DFT results

When monoclinic (P21/c) ZrO2 with La on 6.25% of the cation sites, Ce on 3.12% of the cation sites and compensating vacancies on 1.56% of the O sites (stress-free, one quasi-random Zr29La2CeO63 cell) is calculated with r²SCAN (remark: not checked against measurements), the relative energy with respect to the ferroelectric Pca2_1 phase is -20.7 meV per formula unit.

We ran r²SCAN on ZrO2 in the tetragonal P42/nmc structure with Be replacing 6.25% of the cations, charge-balanced by vacancies on 3.12% of the O sites (zero stress, one Zr30Be2O62 special quasirandom structure (SQS)) (remark: the same calculation in r2SCAN+rVV10 missed its lab check) and found that its relative energy with respect to the ferroelectric Pca2_1 phase is -31.8 meV per formula unit.

When tetragonal (P42/nmc) Hf0.5Zr0.5O2 with Si on 3.12% of the cation sites and uncompensated vacancies on 1.56% of the O sites (stress-free, one quasi-random Zr16Hf15SiO63 cell) is calculated with r²SCAN (remark: the same calculation in r2SCAN+rVV10 missed its lab check), the relative energy with respect to the ferroelectric Pca2_1 phase is 13.5 meV per formula unit.

We ran GGA-PBEsol on monoclinic (P21/c) ZrO2 with La on 6.25% of the cation sites and Nb on 6.25% of the cation sites (stress-free, one quasi-random Zr28La2Nb2O64 cell) (remark: not checked against measurements) and found that its relative energy with respect to the ferroelectric Pca2_1 phase is -33.2 meV per formula unit.

We ran GGA-PBEsol on Ba-substituted m-phase HfO2 (P21/c) with a Ba cation fraction of 3.12% and a compensating O-vacancy fraction of 1.56% (zero stress, one Hf31BaO63 special quasirandom structure (SQS)) (remark: not checked against measurements) and found that its relative energy with respect to the ferroelectric Pca2_1 phase is -44.2 meV per formula unit.

We ran HSE06 on r2SCAN+rVV10 geometries on Sc:HfO2, tetragonal P42/nmc, 6.25% cation-site substitution with 1.56% compensating and 1.56% additional uncompensated O-site vacancies (zero stress, one Hf30Sc2O62 special quasirandom structure (SQS)) (remark: the same calculation in r2SCAN+rVV10 missed its lab check; the tetragonal cell is distorted, and is tetragonal only on average) and found that its relative energy with respect to the ferroelectric Pca2_1 phase is 43.4 meV per formula unit.

We ran HSE06 on r2SCAN+rVV10 geometries on tetragonal (P42/nmc) Hf0.25Zr0.75O2 with uncompensated O vacancies on 1.56% of the O sites (zero stress, one Zr24Hf8O63 special quasirandom structure (SQS)) (remark: the same calculation in r2SCAN+rVV10 missed its lab check) and found that its relative energy with respect to the ferroelectric Pca2_1 phase is 39.6 meV per formula unit.

We ran DFT-LDA on P42/nmc tetragonal ZrO2 containing 3.12% aluminum and 3.12% tantalum on the metal sites (zero stress, one Zr30AlTaO64 special quasirandom structure (SQS)) (remark: the same calculation in r2SCAN+rVV10 missed its lab check) and found that its relative energy with respect to the ferroelectric Pca2_1 phase is 0.1 meV per formula unit.

When Al-substituted m-phase Hf0.5Zr0.5O2 (P21/c) with an Al cation fraction of 6.25% and a compensating O-vacancy fraction of 1.56% (zero stress, one Hf15Zr15Al2O63 special quasirandom structure (SQS)) is calculated with DFT-LDA (remark: not checked against measurements), the relative energy with respect to the ferroelectric Pca2_1 phase is -37.4 meV per formula unit.

We ran HSE06 on r2SCAN+rVV10 geometries on Hf0.5Zr0.5O2 in the tetragonal P42/nmc structure with Ba replacing 3.12% of the cations, charge-balanced by vacancies on 1.56% of the O sites (zero stress, one Zr16Hf15BaO63 special quasirandom structure (SQS)) (remark: the same calculation in r2SCAN+rVV10 missed its lab check; the tetragonal cell is distorted, and is tetragonal only on average) and found that its relative energy with respect to the ferroelectric Pca2_1 phase is 35.6 meV per formula unit.

When monoclinic (P21/c) Hf0.5Zr0.5O2 with Co on 3.12% of the cation sites and compensating vacancies on 1.56% of the O sites (stress-free, one quasi-random Zr16Hf15CoO63 cell) is calculated with GGA-PBEsol (remark: not checked against measurements), the relative energy with respect to the ferroelectric Pca2_1 phase is -56.2 meV per formula unit.

We ran GGA-PBEsol on the tetragonal P42/nmc phase of Hf0.5Zr0.5O2 with Al (3.12% of cation sites) and Ga (3.12% of cation sites), charge-balanced by vacancies on 1.56% of the O sublattice (zero stress, one Hf15Zr15AlGaO63 special quasirandom structure (SQS)) (remark: the same calculation in r2SCAN+rVV10 missed its lab check; the tetragonal cell has distorted in this method) and found that its relative energy with respect to the ferroelectric Pca2_1 phase is 10.3 meV per formula unit.

We ran r2SCAN+rVV10 on monoclinic (P21/c) ZrO2 with Al on 6.25% of the cation sites, Ga on 6.25% of the cation sites and compensating vacancies on 3.12% of the O sites (stress-free, one quasi-random Zr28Al2Ga2O62 cell) (remark: not checked against measurements; the polar phase is strongly distorted) and found that its relative energy with respect to the ferroelectric Pca2_1 phase is -29.7 meV per formula unit.

We ran GGA-PBEsol on P42/nmc tetragonal HfO2 containing 3.12% gadolinium and 3.12% tantalum on the metal sites (zero stress, one Hf30GdTaO64 special quasirandom structure (SQS)) (remark: the same calculation in r2SCAN+rVV10 missed its lab check) and found that its relative energy with respect to the ferroelectric Pca2_1 phase is 65.5 meV per formula unit.

We ran r2SCAN+rVV10 on monoclinic (P21/c) Hf0.5Zr0.5O2 with Ti on 25% of the cation sites (stress-free, one quasi-random Hf12Zr12Ti8O64 cell) (remark: not checked against measurements) and found that its relative energy with respect to the ferroelectric Pca2_1 phase is -58.2 meV per formula unit.

We ran HSE06 on r2SCAN+rVV10 geometries on the tetragonal P42/nmc phase of ZrO2 with La (6.25% of cation sites) and Gd (6.25% of cation sites), charge-balanced by vacancies on 3.12% of the O sublattice (zero stress, one Zr28La2Gd2O62 special quasirandom structure (SQS)) (remark: the same calculation in r2SCAN+rVV10 missed its lab check; the polar phase is strongly distorted) and found that its relative energy with respect to the ferroelectric Pca2_1 phase is -27.3 meV per formula unit.

When antipolar orthorhombic (Pbca) HfO2 with Sr on 6.25% of the cation sites and compensating vacancies on 3.12% of the O sites, with the dopants filling adjacent cation planes in turn, normal to the polar phase's b axis (supercell of Hf30Sr2O62, σij = 0 for all components) is calculated with r²SCAN (remark: not checked against measurements), the relative energy with respect to the ferroelectric Pca2_1 phase is -21.5 meV per formula unit.

We ran r²SCAN on HfO2:Al (tetragonal P42/nmc, 6.25 cat.% Al, compensating V_O at 1.56% of O sites, dopants sequentially filling adjacent cation planes ⊥ polar-phase c axis) (supercell of Hf30Al2O63, σij = 0 for all components) (remark: the same calculation in r2SCAN+rVV10 missed its lab check; the tetragonal cell is distorted, and is tetragonal only on average) and found that its relative energy with respect to the ferroelectric Pca2_1 phase is 18.9 meV per formula unit.

We ran r²SCAN on antipolar orthorhombic (Pbca) Hf0.5Zr0.5O2 with Al on 3.12% of the cation sites, Y on 3.12% of the cation sites and compensating vacancies on 1.56% of the O sites (stress-free, one quasi-random Hf15Zr15AlYO63 cell) (remark: not checked against measurements) and found that its relative energy with respect to the ferroelectric Pca2_1 phase is -10.8 meV per formula unit.

When antipolar orthorhombic (Pbca) ZrO2 with Al on 6.25% of the cation sites, Ce on 3.12% of the cation sites and compensating vacancies on 1.56% of the O sites (stress-free, one quasi-random Zr29Al2CeO63 cell) is calculated with GGA-PBEsol (remark: not checked against measurements), the relative energy with respect to the ferroelectric Pca2_1 phase is -3.2 meV per formula unit.

We ran HSE06 on r2SCAN+rVV10 geometries on the P21/c monoclinic phase of ZrO2 with Ge dopants occupying 9.38% of cation sites (zero stress, one Zr29Ge3O64 special quasirandom structure (SQS)) (remark: not checked against measurements; the polar phase is strongly distorted) and found that its relative energy with respect to the ferroelectric Pca2_1 phase is -50.3 meV per formula unit.

When monoclinic (P21/c) ZrO2 with La on 6.25% of the cation sites, Si on 3.12% of the cation sites and compensating vacancies on 1.56% of the O sites (stress-free, one quasi-random Zr29La2SiO63 cell) is calculated with r2SCAN+rVV10 (remark: not checked against measurements; the monoclinic phase is strongly distorted), the relative energy with respect to the ferroelectric Pca2_1 phase is -14.8 meV per formula unit.

When tetragonal (P42/nmc) ZrO2 with Sc on 3.12% of the cation sites and F on 1.56% of the anion sites (stress-free, one quasi-random Zr31ScO63F cell) is calculated with HSE06 on r2SCAN+rVV10 geometries (remark: the same calculation in r2SCAN+rVV10 missed its lab check), the relative energy with respect to the ferroelectric Pca2_1 phase is 37.1 meV per formula unit.

We ran GGA-PBEsol on the tetragonal P42/nmc phase of Hf0.5Zr0.5O2 with Y (6.25% of cation sites) and Ge (3.12% of cation sites), charge-balanced by vacancies on 1.56% of the O sublattice (zero stress, one Zr15Hf14Y2GeO63 special quasirandom structure (SQS)) (remark: the same calculation in r2SCAN+rVV10 missed its lab check) and found that its relative energy with respect to the ferroelectric Pca2_1 phase is -8.6 meV per formula unit.